DFT results

formula  symmetry  lab value  functional  calculated electronic band gap [eV]
PbBiO₂F  P3m1, no. 156  -  HSE06  3.13
KAg₃O₂  Ibam, no. 72  -  HSE06  1.75
VP₂O₇  P1̄, no. 2  -  HSE06  2.71
TlHSO₄  P2₁/c, no. 14  -  r2SCAN+rVV10  4.97
C₅H₁₁F₄N₂P  P1̄, no. 2  -  HSE06  5.01
BiAsO₄  I4₁/amd, no. 141  -  r2SCAN  4.05
YIrAsO  P4/nmm, no. 129  -  HSE06  0.00
orthorhombic CaF₂  -  CaF2 (fluorite, Fm-3m): band gap 12.0 eV  HSE06  10.02
Tl₂TiCl₆  Fm3̄m, no. 225  -  HSE06  3.00
Sc₄In₂O₉  P3̄c1, no. 165  -  GW (G0W0 from r2SCAN)  5.85
Cs₂ZnPo₂  Ibam, no. 72  -  r2SCAN+rVV10  1.83
Ba₂Ag₄In₅  Fmmm, no. 69  -  r2SCAN  0.00
Ba₂TiTe₄  P2₁/m, no. 11  -  HSE06  1.85
Ba₆Sn₂NF  Fm3̄m, no. 225  -  r2SCAN+rVV10  0.00
Ca₂RhAgC  P4/mmm, no. 123  -  r2SCAN  0.00
Cu3RuO6  R-3  -  HSE06  0.00